First-principles data

Task: estimate the B2GP-PLYP-D3(BJ)//ωB97X-D3(BJ) result for the gas-phase dissociative electron attachment e⁻ + P(OMe)3 → P(OMe)2⁻ + OCH3 (remark: not checked against measurements).
Answer: thermochemical threshold at 0 K 3.42 eV

Task: estimate the ωB97M-V//ωB97X-D3(BJ) result for dissociative electron attachment to gas-phase CoCl(CO)2 producing CoCl(CO)⁻ and CO (remark: not checked against measurements; spin-contaminated).
Answer: thermochemical threshold at 0 K -0.80 eV

Q: What does B2GP-PLYP-D3(BJ)//ωB97X-D3(BJ) give for the gas-phase dissociative ionization e⁻ + BMe2(OtBu) → BMe(OtBu)⁺ + CH3 + 2 e⁻ (remark: not checked against measurements)?
A: The thermochemical threshold at 0 K is 9.32 eV.

Q: What does r2SCAN-D4//ωB97X-D3(BJ) give for the gas-phase dissociative electron attachment e⁻ + SiMe2(NH2)2 → SiMe2(NH2) + NH2⁻ (remark: not checked against measurements)?
A: The thermochemical threshold at 0 K is 3.84 eV.

Q: What does ωB97M-V//ωB97X-D3(BJ) give for the gas-phase ion-pair formation e⁻ + InCl2(Me-amd) → InCl2⁻ + Me-amd⁺ (rearranged) + e⁻ (Me-amd: N,N'-dimethylacetamidinato) (remark: not checked against measurements)?
A: The thermochemical threshold at 0 K is 8.40 eV.

Task: estimate the r2SCAN-D4//ωB97X-D3(BJ) result for the gas-phase dissociative ionization e⁻ + NC4H8 → C4H7N⁺ (SMILES C1=NCCC1) + H + 2 e⁻ (parent molecule: the neutral radical of the pyrrolidino ligand) (remark: not checked against measurements).
Answer: thermochemical threshold at 0 K 10.36 eV

Q: What does r2SCAN-D4//ωB97X-D3(BJ) give for electron-impact ion-pair formation from gas-phase OsH3 giving OsH2⁺ and H⁻ (remark: not checked against measurements)?
A: The thermochemical threshold at 0 K is 10.84 eV.

Q: What does CCSD(T)//ωB97X-D3(BJ) give for electron-impact ion-pair formation from gas-phase ZrHF2 giving ZrHF⁺ and F⁻ (remark: not checked against measurements)?
A: The thermochemical threshold at 0 K is 10.71 eV.

Task: estimate the PBE0-D3(BJ)//ωB97X-D3(BJ) result for dissociative electron attachment to gas-phase RuCl2(CO)4 producing RuCl2(CO)3⁻ and CO (remark: not checked against measurements).
Answer: thermochemical threshold at 0 K -1.61 eV

Task: estimate the r2SCAN-D4//ωB97X-D3(BJ) result for the gas-phase dissociative electron attachment e⁻ + S(OH)(OEt) → S(OEt)⁻ + OH (remark: not checked against measurements).
Answer: thermochemical threshold at 0 K 1.44 eV

Task: estimate the B2GP-PLYP-D3(BJ)//ωB97X-D3(BJ) result for the gas-phase ion-pair formation e⁻ + GeMe(OH)2 → Ge(OH)2⁺ + CH3⁻ + e⁻ (remark: not checked against measurements).
Answer: thermochemical threshold at 0 K 10.69 eV

Q: What does ωB97M-V//ωB97X-D3(BJ) give for the gas-phase ion-pair formation e⁻ + GaCl2(OMe) → GaCl(OMe)⁺ + Cl⁻ + e⁻ (remark: not checked against measurements)?
A: The thermochemical threshold at 0 K is 8.39 eV.

Task: estimate the ωB97M-V//ωB97X-D3(BJ) result for the gas-phase dissociative electron attachment e⁻ + Me-amd → CH3NCNCH3⁻ + CH3 (parent molecule: the neutral radical of the N,N'-dimethylacetamidinato ligand) (remark: not checked against measurements).
Answer: thermochemical threshold at 0 K 1.75 eV

Q: What does ωB97M-V//ωB97X-D3(BJ) give for the RuFCl2 + Cl⁺ + 2e⁻ channel in the electron ionization of gas-phase RuFCl3 (remark: not checked against measurements; a ground state's spin is unsure)?
A: The thermochemical threshold at 0 K is 15.26 eV.

Task: estimate the B2GP-PLYP-D3(BJ)//ωB97X-D3(BJ) result for the gas-phase dissociative electron attachment e⁻ + Ir(hfac)(C2H4) → Ir(hfac)⁻ + C2H4 (hfac: hexafluoroacetylacetonato) (remark: not checked against measurements).
Answer: thermochemical threshold at 0 K 1.08 eV

Task: estimate the B2GP-PLYP-D3(BJ)//ωB97X-D3(BJ) result for the AlBr2(CO) + Br⁻ channel of DEA to gaseous AlBr3(CO) (remark: not checked against measurements).
Answer: thermochemical threshold at 0 K 1.07 eV